Relaxed structures from a DFT study of Ru(tmm)(CO)3 adsorbed on Ru(10-15) precovered with 2.4 tmm per nm²

They can include metastable forms and reference structures, such as a clean host or a free molecule. Learned potentials proposed many of the starting structures, and made any amorphous part.

A slab (C23H30O3Ru101), relaxed in rev-vdW-DF2 with the first 50 atoms held:
157
Lattice="14.2115 0 0 -6.4626 11.9131 0 0 0 25" pbc="T T F"
Ru 7.378 0.919 6
Ru 6.086 3.301 6
Ru 4.793 5.684 6
Ru 3.501 8.067 6
Ru 2.208 10.449 6
Ru 0.273 0.148 6.134
Ru -1.02 2.53 6.134
Ru -2.312 4.913 6.134
Ru -3.605 7.296 6.134
Ru -4.897 9.678 6.134
Ru 4.793 1.058 6.803
Ru 3.501 3.441 6.803
Ru 2.208 5.824 6.803
Ru 0.916 8.206 6.803
Ru -0.377 10.589 6.803
Ru 11.899 0.287 6.937
Ru 10.607 2.67 6.937
Ru 9.314 5.053 6.937
Ru 8.022 7.435 6.937
Ru 6.729 9.818 6.937
Ru 2.208 1.198 7.607
Ru 0.916 3.581 7.607
Ru -0.377 5.963 7.607
Ru -1.669 8.346 7.607
Ru -2.962 10.729 7.607
Ru 9.314 0.427 7.741
Ru 8.022 2.81 7.741
Ru 6.729 5.192 7.741
Ru 5.437 7.575 7.741
Ru 4.144 9.957 7.741
Ru -0.377 1.338 8.411
Ru -1.669 3.72 8.411
Ru -2.962 6.103 8.411
Ru -4.254 8.485 8.411
Ru -5.547 10.868 8.411
Ru 6.729 0.567 8.544
Ru 5.437 2.949 8.544
Ru 4.144 5.332 8.544
Ru 2.852 7.714 8.544
Ru 1.559 10.097 8.544
Ru 11.25 1.477 9.214
Ru 9.957 3.86 9.214
Ru 8.665 6.242 9.214
Ru 7.372 8.625 9.214
Ru 6.08 11.008 9.214
Ru 4.144 0.706 9.348
Ru 2.852 3.089 9.348
Ru 1.559 5.471 9.348
Ru 0.267 7.854 9.348
Ru -1.026 10.237 9.348
Ru 8.664 1.611 10.031
Ru 7.375 4 10.013
Ru 6.075 6.375 10.014
Ru 4.778 8.763 10.011
Ru 3.488 11.147 10.011
Ru 1.563 0.859 10.14
Ru 0.272 3.228 10.123
Ru -1.027 5.627 10.127
Ru -2.311 8.005 10.122
Ru -3.599 10.378 10.127
Ru 6.074 1.751 10.79
Ru 4.784 4.138 10.769
Ru 3.474 6.499 10.796
Ru 2.187 8.923 10.785
Ru 0.918 11.285 10.762
Ru 11.892 3.338 10.948
Ru 10.596 5.744 10.924
Ru 9.312 8.132 10.882
Ru 7.997 10.534 10.923
Ru 13.16 0.979 10.961
Ru 3.453 1.874 11.648
Ru 2.167 4.258 11.619
Ru 0.882 6.649 11.635
Ru -1.694 11.405 11.641
Ru 10.564 1.152 11.726
Ru 9.294 3.498 11.726
Ru 8.008 5.885 11.724
Ru 6.736 8.25 11.681
Ru -0.396 9.031 11.653
Ru 5.424 10.635 11.758
Ru 0.872 2.01 12.349
Ru -0.4 4.418 12.312
Ru -4.288 11.572 12.322
Ru -1.719 6.745 12.378
Ru -3.074 9.174 12.41
Ru 7.947 1.239 12.489
Ru 6.671 3.59 12.465
Ru 5.414 5.978 12.5
Ru 4.068 8.352 12.476
Ru 2.722 10.783 12.711
Ru 11.207 4.548 13.121
Ru 9.833 6.927 13.12
Ru 8.597 9.343 13.085
Ru 7.43 11.758 13.111
Ru 12.564 2.232 13.207
Ru 5.444 1.414 13.326
Ru 4.128 3.769 13.255
Ru 2.834 6.164 13.342
Ru 1.52 8.517 13.318
Ru 0.181 10.881 13.293
C 5.316 9.996 13.658
Ru 4.898 11.912 14.099
H 0.594 4.704 14.187
O 5.274 8.951 14.308
C -1.102 6.606 14.467
C 1.177 5.57 14.595
C 6.096 6.093 14.558
C -3.181 9.466 14.599
H 6.891 5.357 14.743
C 3.057 10.886 14.681
H -1.435 5.628 14.839
C 0.324 6.757 14.752
H 6.412 7.119 14.753
H -3.214 10.54 14.805
H -1.694 7.397 14.932
H -2.237 9.027 14.937
H 9.57 1.817 15.012
C 4.79 5.698 15.042
C -4.397 8.763 15.03
H 7.853 1.301 15.068
C 6.821 1.669 15.081
C 10.721 4.092 15.125
C 11.424 2.817 15.22
C 9.837 7.321 15.213
C 8.612 9.53 15.219
C 4.456 1.085 15.298
C -1.366 2.755 15.338
H 9.635 4.029 15.268
C 4.539 4.293 15.282
C 3.726 6.634 15.293
C 0.784 7.985 15.293
C -0.245 11.178 15.345
H 3.683 0.319 15.362
C 5.822 0.672 15.361
C 10.587 1.598 15.353
H 4.011 7.683 15.367
H 6.737 2.684 15.47
H -0.825 3.689 15.509
H 1.613 5.205 15.538
H -5.47 10.573 15.532
H -3.449 6.918 15.635
H -1.061 10.496 15.617
H 4.159 2.046 15.707
H 5.394 3.745 15.681
H 11.162 4.906 15.714
H 8.939 6.897 15.685
H 0.03 8.669 15.682
H 7.753 9.027 15.678
C 5.806 11.544 15.702
H -0.909 1.888 15.814
H 3.613 4.081 15.839
H 1.742 8.021 15.82
O 2.766 10.574 15.786
H 0.678 10.952 15.891
H 3.045 6.325 16.089
H 10.55 1.254 16.399
O 6.317 11.303 16.717

A slab (C23H30O3Ru101), relaxed in rev-vdW-DF2 with the first 50 atoms held:
157
Lattice="14.2115 0 0 -6.4626 11.9131 0 0 0 25" pbc="T T F"
Ru 7.378 0.919 6
Ru 6.086 3.301 6
Ru 4.793 5.684 6
Ru 3.501 8.067 6
Ru 2.208 10.449 6
Ru 0.273 0.148 6.134
Ru -1.02 2.53 6.134
Ru -2.312 4.913 6.134
Ru -3.605 7.296 6.134
Ru -4.897 9.678 6.134
Ru 4.793 1.058 6.803
Ru 3.501 3.441 6.803
Ru 2.208 5.824 6.803
Ru 0.916 8.206 6.803
Ru -0.377 10.589 6.803
Ru 11.899 0.287 6.937
Ru 10.607 2.67 6.937
Ru 9.314 5.053 6.937
Ru 8.022 7.435 6.937
Ru 6.729 9.818 6.937
Ru 2.208 1.198 7.607
Ru 0.916 3.581 7.607
Ru -0.377 5.963 7.607
Ru -1.669 8.346 7.607
Ru -2.962 10.729 7.607
Ru 9.314 0.427 7.741
Ru 8.022 2.81 7.741
Ru 6.729 5.192 7.741
Ru 5.437 7.575 7.741
Ru 4.144 9.957 7.741
Ru -0.377 1.338 8.411
Ru -1.669 3.72 8.411
Ru -2.962 6.103 8.411
Ru -4.254 8.485 8.411
Ru -5.547 10.868 8.411
Ru 6.729 0.567 8.544
Ru 5.437 2.949 8.544
Ru 4.144 5.332 8.544
Ru 2.852 7.714 8.544
Ru 1.559 10.097 8.544
Ru 11.25 1.477 9.214
Ru 9.957 3.86 9.214
Ru 8.665 6.242 9.214
Ru 7.372 8.625 9.214
Ru 6.08 11.008 9.214
Ru 4.144 0.706 9.348
Ru 2.852 3.089 9.348
Ru 1.559 5.471 9.348
Ru 0.267 7.854 9.348
Ru -1.026 10.237 9.348
Ru 8.665 1.618 10.018
Ru 6.093 6.381 10.008
Ru 4.782 8.767 9.99
Ru 3.483 11.146 10.012
Ru 1.562 0.845 10.116
Ru 0.274 3.233 10.136
Ru 7.402 4.028 10.054
Ru -1.024 5.606 10.128
Ru -2.312 7.989 10.129
Ru -3.612 10.381 10.112
Ru 6.067 1.756 10.794
Ru 4.767 4.126 10.806
Ru 3.489 6.517 10.787
Ru 2.191 8.909 10.754
Ru 0.902 11.279 10.791
Ru 13.187 0.983 10.948
Ru 11.894 3.353 10.931
Ru 10.57 5.754 10.948
Ru 9.287 8.132 10.931
Ru 8.004 10.496 10.933
Ru 3.466 1.851 11.625
Ru 2.179 4.267 11.634
Ru 0.898 6.628 11.602
Ru -0.424 9.063 11.603
Ru -1.696 11.407 11.591
Ru 10.582 1.127 11.741
Ru 6.698 8.302 11.68
Ru 5.436 10.655 11.702
Ru 9.271 3.487 11.772
Ru 7.959 5.892 11.848
Ru 0.941 1.992 12.326
Ru -1.694 6.776 12.316
Ru -0.397 4.44 12.384
Ru 4.099 8.407 12.446
Ru -2.982 9.106 12.402
Ru -4.343 11.49 12.403
Ru 7.933 1.18 12.482
Ru 6.654 3.592 12.463
Ru 5.389 6.019 12.453
Ru 2.859 10.732 12.554
Ru 8.624 9.305 13.145
Ru 12.579 2.187 13.206
Ru 11.309 4.618 13.155
Ru 9.986 6.938 13.151
Ru 1.487 8.526 13.226
Ru 7.375 11.758 13.156
Ru 5.508 1.402 13.318
Ru 2.866 6.185 13.25
Ru 0.254 10.96 13.315
Ru 4.066 3.836 13.361
C 10.595 2.059 13.581
O 9.835 3.067 13.935
C 7.2 5.923 13.893
Ru 11.001 0.157 14.25
H 6.128 6.263 14.17
H 4.515 8.966 14.259
C 0.121 4.915 14.445
H 7.325 4.928 14.374
C 3.681 9.756 14.369
C -2.652 10.267 14.394
C -2.445 8.862 14.54
C -4.018 10.819 14.454
C -1.505 11.211 14.543
H 4.455 0.318 14.555
H 0.065 5.997 14.609
C 8.091 6.902 14.573
H 1.109 4.496 14.657
H 6.581 8.436 14.706
H -1.417 8.516 14.685
C 7.665 8.28 14.788
H 2.946 1.607 14.945
C -1.013 4.173 14.946
H -4.733 10.062 14.883
C 2.486 9.107 14.984
C 6.426 11.721 14.955
C 3.154 2.665 15.085
C 9.284 6.35 15.122
C 2.467 7.658 15.129
H -3.196 8.302 15.103
H 4.254 10.398 15.147
H -4.162 11.719 15.071
C -0.917 2.755 15.191
C -2.247 4.881 15.194
C 1.254 9.847 15.162
C 5.676 2.26 15.31
H 0.097 2.365 15.328
H 9.308 5.267 15.266
H 3.463 7.204 15.283
H 1.392 10.942 15.291
C 4.476 3.116 15.391
C 4.571 4.538 15.435
H -2.135 5.941 15.443
H 6.605 2.82 15.482
H 2.315 3.245 15.476
H 5.54 4.99 15.646
H -1.08 11.123 15.563
H 8.064 8.73 15.709
H 11.237 4.354 15.823
H 3.716 5.08 15.849
H 1.694 7.229 15.779
H 0.512 9.418 15.843
C 10.291 0.745 15.874
H 12.587 2.355 15.923
H 9.815 6.918 15.895
H 5.648 1.386 15.977
O 6.952 11.537 16.013
O 9.826 1.173 16.85

A slab (C23H30O3Ru101), relaxed in rev-vdW-DF2 with the first 50 atoms held:
157
Lattice="14.2115 0 0 -6.4626 11.9131 0 0 0 25" pbc="T T F"
Ru 7.378 0.919 6
Ru 6.086 3.301 6
Ru 4.793 5.684 6
Ru 3.501 8.067 6
Ru 2.208 10.449 6
Ru 0.273 0.148 6.134
Ru -1.02 2.53 6.134
Ru -2.312 4.913 6.134
Ru -3.605 7.296 6.134
Ru -4.897 9.678 6.134
Ru 4.793 1.058 6.803
Ru 3.501 3.441 6.803
Ru 2.208 5.824 6.803
Ru 0.916 8.206 6.803
Ru -0.377 10.589 6.803
Ru 11.899 0.287 6.937
Ru 10.607 2.67 6.937
Ru 9.314 5.053 6.937
Ru 8.022 7.435 6.937
Ru 6.729 9.818 6.937
Ru 2.208 1.198 7.607
Ru 0.916 3.581 7.607
Ru -0.377 5.963 7.607
Ru -1.669 8.346 7.607
Ru -2.962 10.729 7.607
Ru 9.314 0.427 7.741
Ru 8.022 2.81 7.741
Ru 6.729 5.192 7.741
Ru 5.437 7.575 7.741
Ru 4.144 9.957 7.741
Ru -0.377 1.338 8.411
Ru -1.669 3.72 8.411
Ru -2.962 6.103 8.411
Ru -4.254 8.485 8.411
Ru -5.547 10.868 8.411
Ru 6.729 0.567 8.544
Ru 5.437 2.949 8.544
Ru 4.144 5.332 8.544
Ru 2.852 7.714 8.544
Ru 1.559 10.097 8.544
Ru 11.25 1.477 9.214
Ru 9.957 3.86 9.214
Ru 8.665 6.242 9.214
Ru 7.372 8.625 9.214
Ru 6.08 11.008 9.214
Ru 4.144 0.706 9.348
Ru 2.852 3.089 9.348
Ru 1.559 5.471 9.348
Ru 0.267 7.854 9.348
Ru -1.026 10.237 9.348
Ru 8.678 1.611 10.022
Ru 7.366 4.005 10.018
Ru 6.077 6.385 10.025
Ru 4.785 8.759 10.026
Ru 3.481 11.139 10.013
Ru 1.56 0.848 10.131
Ru 0.267 3.234 10.134
Ru -1.02 5.617 10.137
Ru -2.302 8.002 10.133
Ru -3.594 10.376 10.124
Ru 6.067 1.758 10.775
Ru 4.783 4.142 10.759
Ru 3.484 6.518 10.807
Ru 2.206 8.911 10.755
Ru 0.924 11.272 10.793
Ru 13.167 0.975 10.93
Ru 10.606 5.73 10.937
Ru 9.292 8.142 10.931
Ru 8.005 10.527 10.929
Ru 11.872 3.349 10.991
Ru 3.458 1.888 11.592
Ru 2.157 4.255 11.636
Ru 0.879 6.645 11.633
Ru -0.397 9.044 11.646
Ru -1.68 11.413 11.611
Ru 9.287 3.52 11.696
Ru 8.017 5.894 11.71
Ru 5.455 10.622 11.696
Ru 10.585 1.118 11.776
Ru 6.687 8.257 11.79
Ru 0.872 2.038 12.33
Ru -0.39 4.399 12.334
Ru -1.715 6.805 12.336
Ru -3.019 9.152 12.404
Ru -4.233 11.573 12.356
Ru 7.943 1.254 12.478
Ru 6.626 3.649 12.51
Ru 5.339 5.983 12.484
Ru 4.055 8.366 12.495
Ru 2.714 10.673 12.665
Ru 9.918 6.923 13.105
Ru 8.651 9.312 13.13
Ru 12.584 2.152 13.19
Ru 11.35 4.638 13.2
Ru 7.394 11.679 13.162
Ru 5.432 1.397 13.259
Ru 4.066 3.76 13.254
Ru 2.841 6.175 13.335
Ru 1.447 8.493 13.282
Ru 0.185 10.935 13.302
C 6.538 9.654 13.445
C 10.051 1.259 13.736
Ru 4.78 11.669 14.002
O 9.063 1.742 14.318
C -3.252 11.822 14.268
H 3.913 0.769 14.417
O 5.735 9.586 14.437
C -3.496 9.377 14.545
C -2.629 10.523 14.492
C 6.852 4.054 14.625
C 3.031 10.919 14.733
C -1.216 10.368 14.829
H 2.374 0.12 14.942
H 7.869 3.75 14.859
H 6.656 5.111 14.86
H -1.794 6.865 14.93
H -4.55 9.63 14.883
C -2.12 5.816 14.975
C 5.827 3.136 15.092
H 9.425 3.762 15.113
C 10.45 4.106 15.099
H 0.676 5.335 15.072
H -3.115 8.536 15.125
H -0.978 9.346 15.142
C -0.912 2.199 15.229
H 0.159 2.447 15.243
C 1.751 5.505 15.157
C 10.694 5.513 15.184
C 9.598 6.475 15.159
C 3.61 7.075 15.245
C 6.108 1.737 15.284
C 4.502 3.655 15.339
H 8.618 6.018 15.34
C 1.266 7.98 15.322
H 3.971 8.107 15.283
C 7.673 11.779 15.305
H 7.154 1.457 15.426
H -1.382 5.15 15.431
C 2.196 6.851 15.359
C 13.034 0.79 15.518
H 0.223 7.688 15.512
H 0.889 0.314 15.557
H 11.131 3.433 15.615
H 2.312 4.675 15.58
H -0.875 11.103 15.579
H 4.315 6.357 15.661
H -1.483 2.909 15.835
H 3.801 2.951 15.814
H 4.475 4.647 15.793
H 9.731 7.379 15.76
H 7.534 10.791 15.759
O 2.442 10.867 15.762
H 1.562 8.857 15.908
C 11.779 0.313 16.031
H 5.42 1.226 15.967
H 11.069 1.054 16.414
H 5.347 11.297 16.609

A slab (C23H30O3Ru101), relaxed in rev-vdW-DF2 with the first 50 atoms held:
157
Lattice="14.2115 0 0 -6.4626 11.9131 0 0 0 30" pbc="T T F"
Ru 7.378 0.919 6
Ru 6.086 3.301 6
Ru 4.793 5.684 6
Ru 3.501 8.067 6
Ru 2.208 10.449 6
Ru 0.273 0.148 6.134
Ru -1.02 2.53 6.134
Ru -2.312 4.913 6.134
Ru -3.605 7.296 6.134
Ru -4.897 9.678 6.134
Ru 4.793 1.058 6.803
Ru 3.501 3.441 6.803
Ru 2.208 5.824 6.803
Ru 0.916 8.206 6.803
Ru -0.377 10.589 6.803
Ru 11.899 0.287 6.937
Ru 10.607 2.67 6.937
Ru 9.314 5.053 6.937
Ru 8.022 7.435 6.937
Ru 6.729 9.818 6.937
Ru 2.208 1.198 7.607
Ru 0.916 3.581 7.607
Ru -0.377 5.963 7.607
Ru -1.669 8.346 7.607
Ru -2.962 10.729 7.607
Ru 9.314 0.427 7.741
Ru 8.022 2.81 7.741
Ru 6.729 5.192 7.741
Ru 5.437 7.575 7.741
Ru 4.144 9.957 7.741
Ru -0.377 1.338 8.411
Ru -1.669 3.72 8.411
Ru -2.962 6.103 8.411
Ru -4.254 8.485 8.411
Ru -5.547 10.868 8.411
Ru 6.729 0.567 8.544
Ru 5.437 2.949 8.544
Ru 4.144 5.332 8.544
Ru 2.852 7.714 8.544
Ru 1.559 10.097 8.544
Ru 11.25 1.477 9.214
Ru 9.957 3.86 9.214
Ru 8.665 6.242 9.214
Ru 7.372 8.625 9.214
Ru 6.08 11.008 9.214
Ru 4.144 0.706 9.348
Ru 2.852 3.089 9.348
Ru 1.559 5.471 9.348
Ru 0.267 7.854 9.348
Ru -1.026 10.237 9.348
Ru 8.68 1.622 10.021
Ru 7.378 4.009 10.014
Ru 6.081 6.384 10.024
Ru 4.796 8.764 10.022
Ru 3.499 11.155 10.024
Ru 1.563 0.849 10.115
Ru 0.278 3.234 10.137
Ru -1.017 5.614 10.119
Ru -2.303 8.005 10.126
Ru -3.602 10.379 10.124
Ru 2.198 8.909 10.748
Ru 6.085 1.754 10.78
Ru 4.786 4.146 10.771
Ru 3.494 6.523 10.775
Ru 0.901 11.283 10.793
Ru 13.173 0.971 10.947
Ru 11.88 3.367 10.944
Ru 10.605 5.734 10.939
Ru 9.29 8.128 10.93
Ru 8.001 10.524 10.946
Ru 3.469 1.884 11.645
Ru 2.176 4.266 11.625
Ru 0.897 6.658 11.648
Ru -0.388 9.032 11.631
Ru -1.703 11.4 11.642
Ru 10.58 1.111 11.727
Ru 9.27 3.5 11.737
Ru 8.026 5.901 11.704
Ru 6.731 8.273 11.706
Ru 5.397 10.629 11.735
Ru 0.873 2.04 12.333
Ru -0.393 4.378 12.333
Ru -1.704 6.833 12.321
Ru -3.033 9.156 12.337
Ru -4.258 11.535 12.319
Ru 7.979 1.253 12.466
Ru 6.688 3.587 12.458
Ru 5.413 6.008 12.519
Ru 4.036 8.414 12.473
Ru 2.808 10.762 12.466
Ru 12.58 2.205 13.08
Ru 10.02 6.961 13.132
Ru 8.735 9.385 13.138
Ru 5.469 1.436 13.202
Ru 11.314 4.599 13.151
Ru 7.414 11.733 13.165
Ru 4.148 3.746 13.251
Ru 2.846 6.186 13.259
Ru 1.563 8.549 13.288
Ru 0.279 10.995 13.335
C 5.94 6.207 14.62
H 6.86 5.646 14.825
H 6.033 7.277 14.839
H 5.557 10.164 14.759
C 6.198 11.041 14.891
H 9.19 3.855 14.961
C 10.273 3.994 15.003
C -1.976 5.365 15.023
H -1.476 9.355 14.992
C 4.709 5.583 15.066
H -1.482 6.344 15.053
C -0.899 10.277 15.103
C 0.582 0.171 15.164
C 10.811 5.308 15.209
C 9.988 6.52 15.214
C 8.232 9.546 15.199
C 7.584 10.86 15.211
H 12.144 0.017 15.266
H 1.67 0.136 15.269
C 4.658 4.151 15.285
C 3.534 6.403 15.259
C 1.189 11.451 15.325
H 10.828 3.133 15.392
H -1.356 4.547 15.398
C 1.236 8.922 15.359
C 0.501 10.195 15.382
H 2.279 11.459 15.425
H 8.949 6.363 15.535
H 3.734 7.453 15.498
H 7.569 8.711 15.463
H -1.467 11.14 15.46
H 0.116 1.082 15.551
H 5.606 3.683 15.574
H 7.153 0.433 15.704
H -3.762 7.379 15.722
H 0.638 8.053 15.68
H -5.029 9.504 15.749
H 3.798 3.792 15.869
H 2.732 5.963 15.87
H 2.201 8.96 15.881
H -0.935 3.788 17.66
H 0.878 3.447 17.81
C 0.337 5.563 17.772
H -1.772 6.131 17.814
C 0.059 4.161 17.913
C -0.759 6.441 18.074
H -0.58 7.517 18.095
H 2.464 5.312 18.205
C 1.608 5.983 18.294
H 1.841 7.049 18.317
Ru 0.11 5.338 19.834
C -1.553 4.704 20.564
C 1.274 4.165 20.813
O 11.644 4.326 20.958
C 0.297 6.856 20.992
O 2.001 3.452 21.352
O 0.424 7.795 21.648
